Calculated properties

## LaSbTe(101) slab (space group P4/nmm), film 7.9 angstroms in thickness
LDA results
electron affinity: 4.9 eV

## ZrVSe2Te2 (space group Pm), free-standing 2D crystal, N = 2 layers
PBE+D3(BJ) results
magnetization M: 0.2 μB/atom

## BiSbSTe2, neutral S monovacancy (next to 2 Bi and 4 Sb) in a sheet, supercell size: 20 atoms
optB88-vdW results
electron affinity: 4.1 eV

## H2Cd2O2BrCl(11-20) slab (space group P3m1), film 7.4 angstroms in thickness
HSE06 results
ionisation energy: 7.9 eV

## ordered Hf0.2Zr0.8N (space group C2/m), neutral Zr monovacancy (site 2 of 2), supercell size: 30 atoms
vdW-DF-cx results
D(E) averaged from about 0.4 eV below to about 0.4 eV above E_F: 0.275 states/eV per atom

## vacancy-ordered double perovskite cesium hexaiodostannate(IV)
PBE results
formation energy from the elements: -1.1 eV atom⁻¹

## 3R-NbS2 (space group R3m)
LDA results
D(E) averaged from about 0.2 eV below to about 0.2 eV above E_F: 0.931 states/eV per atom
Fermi velocity averaged over the Fermi surface: 2.338 10⁵ m/s

## Sc2GaN3(010) slab (space group Immm), film 8.9 angstroms in thickness
PBEsol results
electron affinity: 3.2 eV